formula	system	method	remark	apparent activation barrier, referenced to the gas-phase reactant [eV]
reaction Ru(dmpd)2* → Ru(CH3C(CH)CHC(CH2)CH3)(dmpd)* + H* on Ru(0001) precovered with 10.1 H per nm²	1.59 nm² cell, dmpd: 2,4-dimethylpentadienyl	r2SCAN+rVV10//rev-vdW-DF2	the same calculation in rev-vdW-DF2 missed its lab check on clean surfaces' barriers; the barrier may be too high, as the path starts above the reactants' lowest state; the search may have missed a lower arrangement of the layer; any barrier to entering the layer is left out; only an estimate, as no saddle converged	-0.70
SiHI3(ads) → SiI3(ads) + H(ads) on Si-terminated tetragonal MoSi2(112)	-	rev-vdW-DF2	this method missed its lab check; further bonds break past the saddle	-0.57
elementary step NH3* → NH2* + H* on CO-covered Mo(110) with 12.5 preadsorbed CO per nm²	lateral cell area: 1.12 nm²	RPBE//rev-vdW-DF2	any barrier to entering the layer is left out	1.52
reaction Ti(N(CH3)2)4* → Ti(CH3NCH2)(N(CH3)2)3* + H* on Si-terminated C54-TiSi2(111) precovered with 17.6 Ti per nm²	lateral cell area: 1.82 nm²	rev-vdW-DF2	this method missed its lab check on clean surfaces' barriers; the barrier may be too high, as the path starts above the reactants' lowest state; the program warned about an electronic state	-2.86
dissociation of adsorbed N2H4 to adsorbed NH2NH and H on Rh(111) with 1.3 preadsorbed acetylacetonate ligands per nm²	1.57 nm² cell, acac: acetylacetonate	rev-vdW-DF2	this method missed its lab check on clean surfaces' barriers; any barrier to entering the layer is left out	-0.84
surface reaction cyclo[C(CH2CH3)CH2CH2CH2CH](ads) → cyclo[C(CH2CH3)CH2CH2CHCH](ads) + H(ads) on Ni(111)	-	RPBE//rev-vdW-DF2	-	1.03
H2O(a) → OH(a) + H(a) on the Ir(111) surface with a preadsorbed oxygen density of 5.8 atoms/nm²	lateral cell area: 1.03 nm²	rev-vdW-DF2	this method missed its lab check on clean surfaces' barriers; any barrier to entering the layer is left out	0.28
reaction Cu(dmap)2* → Cu(CH3N(CH3)CH2C(CH3)O)(dmap)* + H* on Al-terminated θ-CuAl2(001) precovered with 3.8 CH3 per nm²	1.83 nm² cell, dmap: 1-dimethylamino-2-propoxide	RPBE//rev-vdW-DF2	the barrier may be too high, as the path starts above the reactants' lowest state; the surface itself rearranges; the layer rearranges into a higher form than its reference, and a lower one may exist; the search may have missed a lower arrangement of the layer	0.13
I dissociation step SiI3OC(CH3)(CHC(CH3)(O))(ad) → SiI2OC(CH3)(CHC(CH3)(O))(ad) + I(ad) on the Si-terminated PtSi(011) slab (bulk cell with b < a < c)	-	optB88-vdW//rev-vdW-DF2	the same calculation in rev-vdW-DF2 missed its lab check; the barrier may be too low, as DFT didn't follow the whole path	-2.83
reaction Al(N(CH3)2)3* → Al(N(CH3)2)2* + N(CH3)2* on Al/Rh-terminated RhAl(110) precovered with 12.4 F per nm²	lateral cell area: 1.77 nm²	rev-vdW-DF2	this method missed its lab check on clean surfaces' barriers; the layer has a lower arrangement that the search missed; the surface itself rearranges; the layer rearranges into a lower form than its reference; may include a further rebuilding of the surface	-2.38
SiBr3CH3* dissociation to SiBr2CH3* + Br* over Si-terminated TiSi(210) (lattice constants b < c < a)	-	RPBE//rev-vdW-DF2	-	0.50
Si2H6(a) → SiH3SiH2(a) + H(a) on the Cu(111) facet	-	r2SCAN+rVV10//rev-vdW-DF2	the same calculation in rev-vdW-DF2 missed its lab check; it probably has a faster way to split	-1.42